[ωB97M-V//ωB97X-D3(BJ)] electron-impact cracking of Sn(NH2)3 gas to Sn(NH2)2⁺ + NH2 + 2e⁻ (remark: not checked against measurements): thermodynamic threshold energy at 0 K = 9.71 eV
[PBEsol] Al/Ta co-substituted Pca2₁ Hf0.5Zr0.5O2 (Al on 3.12% of cation sites, Ta on 3.12% of cation sites), 0 GPa, Hf15Zr15AlTaO64 quasirandom supercell, single configuration (remark: not checked against measurements): orientationally averaged ε∞ = 5.32
[r²SCAN] Cu in Fm-3m, no. 225, uniaxial strain ⊥ (111), zero transverse strain (remark: not checked against measurements; approximate; only a few wavevectors were tested): ideal strength (true stress, limited by elastic instability) = 22.9 GPa, engineering strain at which the crystal first becomes unstable in tension = 15.0 %
[ωB97X-D3(BJ)] transition state of the gas-phase reaction Ru(EtCp)(dmpd) + Si(OH)(NH2)3 → Ru(OSi(NH2)3)(dmpd) + EtCpH, singlet path; second reactant: a molecular model of a silanol on nitride; surface modeled: silicon nitride; EtCpH: 1-ethylcyclopentadiene, dmpd: 2,4-dimethylpentadienyl (remark: another of the model's groups binds in the highest saddle, which may lie too low): length of the Ru-C bond being cleaved = 2.43 Å, Mayer bond index of the breaking Ru···C bond = 0.80, length of the H-O bond being cleaved = 1.23 Å, Mayer bond index of the breaking H···O bond = 0.40, distance between the Ru and O atoms of the bond being made = 2.19 Å, forming-bond Ru-O Mayer BO = 0.37
[r2SCAN on r2SCAN+rVV10 geometries] pristine α-Al2O3(0001), intact adsorbed EtOH, at a coverage of 0.73/nm²: vacuum-level shift upon adsorption (vs. the adsorbate-free surface) = -0.53 eV
[HSE06 on r2SCAN geometries] amorphous oxide with a metal composition of In:Ga:Zn = 2:3:1, O atom (bonded to 2 In and 1 Ga; 3.48 Å from the defect) at an O vacancy holding one H (charge -1; as H on metal; the missing O was bonded to 1 In and 2 Ga; nearest metals Ga at 1.6 Å, Ga at 2.2 Å, In at 2.5 Å, Ga at 2.7 Å and Ga at 3.5 Å) (remark: such values missed their lab check; a learned potential made the glass; it may ionize in a larger cell; metals trap two of the electrons, and in HSE06 such forms are almost never as stable as charge +1): C_Q (e²qQ/h) of ¹⁷O = 5.94 MHz
[r2SCAN-D4//ωB97X-D3(BJ)] the gas-phase dissociative ionization e⁻ + Al(CH2SiMe3)Cl2 → AlCl2⁺ + CH2SiMe3 + 2 e⁻ (remark: not checked against measurements): thermodynamic threshold energy at 0 K = 11.34 eV
[rev-vdW-DF2] scission of chemisorbed RuH2(PF3)3 into adsorbed RuH(PF3)3 and adsorbed H on CsCl-type RuSi(110) with Ru/Si termination (remark: this method puts whole depositions too far uphill): energy of reaction with all species adsorbed separately = -0.28 eV
[r²SCAN] TaC in Fm-3m, in tension along [100], other stresses relaxed: transverse strain perpendicular to the loading direction and to [010] at 1% tensile strain = -0.1 %, transverse strain perpendicular to the loading direction and to [010] at 2.5% tensile strain = -0.3 %, transverse strain perpendicular to the loading direction and to [010] at 5% tensile strain = -0.7 %
[PW6B95-D3(BJ)//ωB97X-D3(BJ)] Si(CH3)3(OCH3)···Si(OH)(OSiH3)3 pre-reactive complex leading to Si(CH3)3(OSi(OSiH3)3) + CH3OH in the gas phase, singlet; second reactant: a molecular model of a lone silanol; surface modeled: silica (remark: not checked against measurements): relative enthalpy at 298 K (vs. separated reactants) = -43.7 kJ/mol
[r²SCAN] amorphous In-Zn-O with In:Zn = 1:1, O atom (bonded to 4 In; 2.89 Å from the defect) at an O vacancy holding one H (charge +1; as H on metal; the missing O was bonded to 1 In and 3 Zn; nearest metals Zn at 1.7 Å, In at 2.2 Å, Zn at 2.4 Å, Zn at 2.5 Å and In at 3.3 Å) (remark: such values missed their lab check; a learned potential made the glass): C_Q (e²qQ/h) of ¹⁷O = -2.09 MHz, electric-field-gradient (EFG) asymmetry η = 0.39
[r2SCAN+rVV10] one Cs atom on free-standing monolayer 1H-MoS2 with two S vacancies, one in each face and as close as they can be (remark: this method missed its lab check): E_sheet + E_free atom − E_sheet+atom at the most stable site = 3.26 eV, transition-state energy relative to the isolated atom, for passage through the sheet = 5.42 eV, formation energy at the most stable site, referenced to bulk Cs = -2.48 eV, E_f of the penetration transition state (μ_Cs = bulk Cs) = 6.20 eV, energy at the global minimum site vs. adatom on the pristine sheet = -1.08 eV, energy relative to an adatom on the pristine sheet at the transition state for passing through = 7.60 eV
[harmonic transition-state theory on optB88-vdW//rev-vdW-DF2] reaction Ru(PhEt)* → Ru* + PhEt* on Ru(10-11), PhEt: ethylbenzene (remark: the same calculation in rev-vdW-DF2 missed its lab check on barriers; close to its periodic image, so may depend on the cell's size; DFT didn't follow the whole path): log10(kf/s⁻¹) at 200 °C = 1.2, log10(kf/s⁻¹) at 300 °C = 3.1, log10(kf/s⁻¹) at 400 °C = 4.4, 300 °C reverse rate constant per site at unit coverages, log10(k/s⁻¹) = 0.8
[rev-vdW-DF2] CH3N/RhAl(110) with mixed Al/Rh termination: minimum bond length from adsorbed-species nitrogen to surface aluminum = 1.90 Å, minimum bond length from adsorbed-species nitrogen to surface rhodium = 2.26 Å, intramolecular C–H bond length of the adsorbed species = 1.10 Å, intramolecular C–N bond length of the adsorbed species = 1.47 Å
[PBEsol on r2SCAN geometries] W in Pm-3n, no. 223, ruthenium impurity atoms dissolved (remark: the same calculation in r2SCAN missed its lab check): activation energy for interstitial diffusion at equilibrium, referenced to the most stable site = 7.40 eV
[DD-r2SCAN] monoclinic HfO2 in P21/c, no. 14, cadmium atom occupying a hafnium lattice site (Cd_Hf), spin-polarized, total moment 1 μB at charge state -1 and 0 μB at charge state -2 (remark: one charge is never the lowest (negative U); such values missed their lab check): Franck–Condon shift dFC in charge state -1, from the geometry of charge state -2 = 1.06 eV, S (q = -1, from the q = -2 geometry) = 33, effective mode energy in charge state -1, one-dimensional -1/-2 configuration coordinate = 26 meV, Franck–Condon shift dFC in charge state -2, from the geometry of charge state -1 = 1.36 eV, S (q = -2, from the q = -1 geometry) = 40, effective mode energy in charge state -2, one-dimensional -1/-2 configuration coordinate = 29 meV